Computed values

Task: estimate the PBE0-D3(BJ) result for the gas-phase reaction Mn(thd)2 → Mn(thd) + thd (thd: 2,2,6,6-tetramethyl-3,5-heptanedionato) (remark: not checked against measurements).
Answer: DH_298 (bond dissociation enthalpy) 441.1 kJ mol⁻¹ and reaction entropy change at 298 K, 1 bar 225 J/(mol K)

Task: estimate the CCSD(T)//PBE0-D3(BJ) result for the gas-phase reaction In(mmp) → In + mmp (mmp: 1-methoxy-2-methyl-2-propoxo) (remark: not checked against measurements; spin-orbit coupling is treated only roughly).
Answer: DH_298 (bond dissociation enthalpy) 375.5 kJ mol⁻¹

Task: estimate the ωB97M-V//PBE0-D3(BJ) result for the gas-phase reaction GaH2(CF3) → GaH2 + CF3 (remark: not checked against measurements).
Answer: DH_298 (bond dissociation enthalpy) 312.6 kJ mol⁻¹, reaction Gibbs free energy at 298 K and 1 bar 268 kJ mol⁻¹, reaction Gibbs free energy at 500 K and 1 bar 237 kJ mol⁻¹ and reaction Gibbs free energy at 700 K and 1 bar 208 kJ mol⁻¹

Task: estimate the ωB97M(2)//PBE0-D3(BJ) result for the gas-phase reaction Ga(tBu)3 → Ga(tBu)2 + tBu (remark: not checked against measurements).
Answer: DH_298 (bond dissociation enthalpy) 258.7 kJ mol⁻¹

Task: estimate the ωB97M-V//PBE0-D3(BJ) result for the gas-phase reaction Hf(NMe2)3(OiPr) → Hf(NMe2)2(OiPr) + NMe2 (remark: not checked against measurements).
Answer: DH_298 (bond dissociation enthalpy) 391.0 kJ mol⁻¹, reaction Gibbs free energy at 298 K and 1 bar 332 kJ mol⁻¹, reaction Gibbs free energy at 500 K and 1 bar 292 kJ mol⁻¹ and reaction Gibbs free energy at 700 K and 1 bar 252 kJ mol⁻¹

Task: estimate the PBE0-D3(BJ) result for the gas-phase reaction ReBr6 → ReBr5 + Br (remark: spin-orbit coupling is treated only roughly).
Answer: DH_298 (bond dissociation enthalpy) 61.8 kJ mol⁻¹ and reaction entropy change at 298 K, 1 bar 138 J/(mol K)

Task: estimate the ωB97M(2)//PBE0-D3(BJ) result for the gas-phase reaction SiCl3(OSiMe3) → SiCl3 + OSiMe3 (remark: not checked against measurements).
Answer: DH_298 (bond dissociation enthalpy) 576.9 kJ mol⁻¹

Q: What does CCSD(T)//PBE0-D3(BJ) give for the gas-phase reaction Ge(NMe2)(OiPr)3 → Ge(NMe2)(OiPr)2 + OiPr (remark: not checked against measurements)?
A: The DH_298 (bond dissociation enthalpy) is 400.9 kJ mol⁻¹.

Q: What does r2SCAN-D4//PBE0-D3(BJ) give for the gas-phase reaction MgCp(iPr) → MgCp + iPr (remark: not checked against measurements)?
A: The DH_298 (bond dissociation enthalpy) is 185.9 kJ mol⁻¹.

Q: What does ωB97M-V//PBE0-D3(BJ) give for the gas-phase reaction TaF5(py) → TaF5 + pyridine (py: pyridine) (remark: not checked against measurements)?
A: The DH_298 (bond dissociation enthalpy) is 140.4 kJ mol⁻¹, the reaction Gibbs free energy at 298 K and 1 bar is 91 kJ mol⁻¹, the reaction Gibbs free energy at 500 K and 1 bar is 57 kJ mol⁻¹ and the reaction Gibbs free energy at 700 K and 1 bar is 23 kJ mol⁻¹.

Q: What does r2SCAN-D4//PBE0-D3(BJ) give for the gas-phase reaction YCp2F → YCp2 + F (remark: not checked against measurements)?
A: The DH_298 (bond dissociation enthalpy) is 659.5 kJ mol⁻¹.

Q: What does ωB97M-V//PBE0-D3(BJ) give for the gas-phase reaction GaCl3(PMe3) → GaCl3 + PMe3 (remark: this method missed its lab check)?
A: The DH_298 (bond dissociation enthalpy) is 144.4 kJ mol⁻¹, the reaction Gibbs free energy at 298 K and 1 bar is 98 kJ mol⁻¹, the reaction Gibbs free energy at 500 K and 1 bar is 64 kJ mol⁻¹ and the reaction Gibbs free energy at 700 K and 1 bar is 30 kJ mol⁻¹.

Q: What does PBE0-D3(BJ) give for the gas-phase reaction TaEtCl4 → TaEtCl3 + Cl?
A: The DH_298 (bond dissociation enthalpy) is 374.6 kJ mol⁻¹ and the reaction entropy change at 298 K, 1 bar is 148 J/(mol K).

Q: What does CCSD(T)//PBE0-D3(BJ) give for the gas-phase reaction ZnH(OtBu) → ZnH + OtBu (remark: not checked against measurements)?
A: The DH_298 (bond dissociation enthalpy) is 399.8 kJ mol⁻¹.

Task: estimate the CCSD(T)//PBE0-D3(BJ) result for the gas-phase reaction Ga(NMe2) → Ga + NMe2 (remark: not checked against measurements).
Answer: DH_298 (bond dissociation enthalpy) 308.3 kJ mol⁻¹

Task: estimate the CCSD(T)//PBE0-D3(BJ) result for the gas-phase reaction SiH3(OtBu) → SiH2(OtBu) + H.
Answer: DH_298 (bond dissociation enthalpy) 386.9 kJ mol⁻¹

Q: What does PBE0-D3(BJ) give for the gas-phase reaction Cr(CO)5(SMe2) → Cr(CO)5 + Me2S (remark: this method missed its lab check)?
A: The DH_298 (bond dissociation enthalpy) is 143.4 kJ mol⁻¹ and the reaction entropy change at 298 K, 1 bar is 169 J/(mol K).

Q: What does r2SCAN-D4//PBE0-D3(BJ) give for the gas-phase reaction TaH → Ta + H (remark: not checked against measurements; spin-orbit coupling is treated only roughly; a ground state's spin is unsure)?
A: The DH_298 (bond dissociation enthalpy) is 248.6 kJ mol⁻¹.

Q: What does PBE0-D3(BJ) give for the gas-phase reaction ClF3 → ClF2 + F (remark: not checked against measurements)?
A: The DH_298 (bond dissociation enthalpy) is 185.9 kJ mol⁻¹ and the reaction entropy change at 298 K, 1 bar is 142 J/(mol K).

Q: What does ωB97M-V//PBE0-D3(BJ) give for the gas-phase reaction ZnMe(OH) → ZnMe + OH (remark: not checked against measurements)?
A: The DH_298 (bond dissociation enthalpy) is 426.2 kJ mol⁻¹, the reaction Gibbs free energy at 298 K and 1 bar is 388 kJ mol⁻¹, the reaction Gibbs free energy at 500 K and 1 bar is 360 kJ mol⁻¹ and the reaction Gibbs free energy at 700 K and 1 bar is 333 kJ mol⁻¹.

Task: estimate the ωB97M-V//PBE0-D3(BJ) result for the gas-phase reaction ZnH(SH) → ZnH + SH (remark: not checked against measurements).
Answer: DH_298 (bond dissociation enthalpy) 362.8 kJ mol⁻¹, reaction Gibbs free energy at 298 K and 1 bar 324 kJ mol⁻¹, reaction Gibbs free energy at 500 K and 1 bar 297 kJ mol⁻¹ and reaction Gibbs free energy at 700 K and 1 bar 271 kJ mol⁻¹

Task: estimate the r2SCAN-D4//PBE0-D3(BJ) result for the gas-phase reaction Ta(NMe2)5 → Ta(NMe2)4 + NMe2 (remark: not checked against measurements).
Answer: DH_298 (bond dissociation enthalpy) 273.4 kJ mol⁻¹

Task: estimate the ωB97M-V//PBE0-D3(BJ) result for the gas-phase reaction MnCp(CO)2(PMe3) → MnCp(CO)(PMe3) + CO (remark: this method missed its lab check; unsure, as CCSD(T) disagrees).
Answer: DH_298 (bond dissociation enthalpy) 176.7 kJ mol⁻¹, reaction Gibbs free energy at 298 K and 1 bar 119 kJ mol⁻¹, reaction Gibbs free energy at 500 K and 1 bar 81 kJ mol⁻¹ and reaction Gibbs free energy at 700 K and 1 bar 42 kJ mol⁻¹

Q: What does ωB97M(2)//PBE0-D3(BJ) give for the gas-phase reaction ZrMe3 → ZrMe2 + Me (remark: not checked against measurements; a ground state's spin is unsure)?
A: The DH_298 (bond dissociation enthalpy) is 318.1 kJ mol⁻¹.